First-principles data

| formula | space group | case | functional | remark | result |
|---|---|---|---|---|---|
| CaMn2Nb3O9 | P3c1 | - | DFT-r2SCAN | - | maximum magnetic moment on an individual atom 4.10 μB; magnetic polarization J 0.46 T; absolute value of the spin polarization at EF 100 %; min(E_non-FM) − EFM 44 meV per magnetic atom |
| TaNb5InBi | Pmm2 | - | DFT-PBEsol | - | computed energy band gap 0.0 eV |
| Li2W4O8I3Br7 | P-1 | - | r2SCAN+rVV10 | - | formation energy from the elements -1.5 eV atom⁻¹ |
| La2Ac4O6Te3 | Fmmm | (001) surface | r2SCAN+rVV10 | may be polar | surface energy σ 1.7 J/m^2 |